Formula	Symmetry	Theory	Cell volume per atom [Å3/atom]
Cu3Sn4	C2/m	SevenNet-l3i5 (machine-learned potential)	20.9